First-principles data

YSc2N3 (Pmmn) by PET-OMAD-S (machine-learned potential) -> lowest optical phonon at the zone centre (negative if imaginary) 127.8 cm⁻¹
SrCo2Ga5 (100) (Immm), 4.0 Å thick layer by r2SCAN -> mean distance to the nearest neighbour 2.424 Å, distance between the film's outermost nuclei 2.680 Å, shortest distance between two atoms 2.308 Å
CoPt4Cu7 (P2/m) by PBEsol -> density of states within about 0.4 eV of the Fermi level 0.684 states/eV per atom, spin polarisation near the Fermi level -27.98 %, largest spin moment on one atom 1.823 μB, energy of mixing from Co5Cu7 and Pt5Cu7 in the Cmmm structure -28.69 meV/atom
alpha-cristobalite GeO2 (P41212), H incorporated on the O sublattice, site fraction 1/16 by PBEsol -> lattice constant c 7.222 Å, mean distance from the doped site to its 2 nearest neighbours 1.774 Å, change in volume per atom 2.605 %